GGA-PBEsol run on orthorhombic perovskite lanthanum gallate, (001) biaxial strain, ε = -0.75% finished: strain energy per atom = 1.062 meV per atom, mean in-plane normal stress in the tension-positive convention = -1.960 GPa
r2SCAN+SOC run on InGa2AlSb4 (space group I-4), +3% axial strain in the [110] direction finished: strain energy per atom = 6.415 meV per atom, uniaxial stress (tension positive) = 2.213 GPa
vdW-DF2 run on ZnCN2 (space group I-42d), -1.5% uniaxial strain along [110] finished: strain energy per atom = 0.619 meV per atom, uniaxial stress (tension positive) = -0.828 GPa
MS1 run on BiSb3O8 (space group C2), (001) biaxial strain, ε = +2% finished: strain energy per atom = 6.794 meV per atom, mean in-plane normal stress in the tension-positive convention = 4.243 GPa
r²SCAN run on GaAl2N3 (space group I4/mmm), -0.8% biaxial strain in the (001) plane finished: strain energy per atom = 1.657 meV per atom, mean in-plane normal stress in the tension-positive convention = -3.842 GPa
PET-OMat-S (machine-learned potential) run on β-tin, -1.2% axial strain in the [100] direction finished: strain energy per atom = 0.108 meV per atom, uniaxial stress (tension positive) = -0.120 GPa
GGA-PBEsol run on potassium phosphide (space group P63/mmc), (0001) biaxial strain, ε = +2.4% finished: strain energy per atom = 4.405 meV per atom, mean in-plane normal stress in the tension-positive convention = 0.842 GPa
PBEsol+D3 run on c-boron nitride, shear strain of +3% between the [110] and [001] directions finished: strain energy per atom = 7.674 meV per atom, shear component of the stress tensor = 13.93 GPa
PET-MAD-S 1.6 (machine-learned potential) run on Mg2Cd3SSe4 (space group R3m), (0001) biaxial strain, ε = +0.75% finished: strain energy per atom = 0.819 meV per atom, mean in-plane normal stress in the tension-positive convention = 0.642 GPa
MACE-MPA-0 (machine-learned potential) run on TaNbWMo (space group I4/mmm), (001) biaxial strain, ε = -0.5% finished: strain energy per atom = 1.355 meV per atom, mean in-plane normal stress in the tension-positive convention = -2.594 GPa
Stillinger-Weber (force field) run on Zn5S3SeTe (space group R3m), (10-10) biaxial strain, ε = -1.5% finished: strain energy per atom = 4.876 meV per atom, mean in-plane normal stress in the tension-positive convention = -2.389 GPa
r²SCAN run on K2CuIrH6 (space group P-3m1), (0001) biaxial strain, ε = +0.5% finished: strain energy per atom = 0.122 meV per atom, mean in-plane normal stress in the tension-positive convention = 0.280 GPa